First-principles data

G0W0@ωB97X-D3(BJ)//ωB97X-D3(BJ) predicts that gaseous CF3COF (name: trifluoroacetyl fluoride) (remark: not checked against measurements) has a binding energy of occupied level 9, counted from the highest, with levels of like energy grouped of 21.4 eV, a binding energy of occupied level 10, counted from the highest, with levels of like energy grouped of 23.0 eV, a binding energy of occupied level 11, counted from the highest, with levels of like energy grouped of 25.9 eV, a binding energy of occupied level 12, counted from the highest, with levels of like energy grouped of 34.8 eV, a binding energy of occupied level 13, counted from the highest, with levels of like energy grouped of 39.5 eV and a binding energy of occupied level 14, counted from the highest, with levels of like energy grouped of 40.2 eV.